First-principles data

compound  theory  remark  calculated Tauc gap [eV]
amorphous Si41Sb15Te44  r2SCAN with HSE06's shift  a learned potential made the glass; this method failed a lab check: Tauc gap, between like materials  0.812